First-principles data

H_As in AlAs was studied in HSE06, where its distance between H and its nearest neighbor Al in the +2 charge state equals 1.93 Å, its displacement of H from the lattice site in charge state +2 equals 0.93 Å, its distance between H and its nearest neighbor Al in the 0 charge state equals 1.68 Å, its displacement of H from the lattice site in charge state 0 equals 1.36 Å, its distance between H and its nearest neighbor Al in the -1 charge state equals 1.77 Å and its displacement of H from the lattice site in charge state -1 equals 1.26 Å.